Simulation summary

When Zn<sub>6</sub>CuPtBa<sub>2</sub> (space group R-3m) is calculated with r²SCAN-L (remark: doubtful: it includes the strain energy of another functional's geometry), the formation energy per atom is -0.34 eV/atom.